Computed values

Task: estimate the DFT (r2SCAN) result for Cs2CeW3O12 (space group R-3m).
Answer: NN W–O separation 1.88 angstrom, NN Ce–O separation 2.24 angstrom and NN Cs–O separation 3.29 angstrom

Q: What does DFT (r2SCAN) give for Rh5Cu5B2 (space group F-43m)?
A: The NN Rh–B separation is 2.13 angstrom and the Cu–Cu nearest-neighbor distance is 2.44 angstrom.